Computed values

Crystal & Space group & System & Theory & Remark & Result \\
\hline
ScWB3(131) surface & Cmcm, #63 & - & r2SCAN & on (131), next to B and Sc & ΔE‡_diss(CO2*, r²SCAN) 1.13 eV; adsorption energy ΔE_ads of CO2 dissociated into neighboring fragments, calculated with r2SCAN -2.41 eV \\
CrB-type LaGa(010) surface & - & - & r2SCAN & on (010), next to Ga and La & ΔE‡_diss(CO2*, r²SCAN) 0.72 eV; transition-state energy ETS for dissociative adsorption of CO2 (r²SCAN) -1.77 eV \\
LiCuGa2Te4 & I-4 & (100) surface & r2SCAN & on (100), C next to Cu, O to Li and Te & ΔE‡_diss(CO2*, r²SCAN) 2.15 eV; energy barrier for dissociating gaseous CO2 on the surface (r²SCAN) 1.712 eV; adsorption energy ΔE_ads of CO2 dissociated into neighboring fragments, calculated with r2SCAN 1.26 eV; transition-state energy ETS for dissociative adsorption of CO2 (r²SCAN) 1.71 eV \\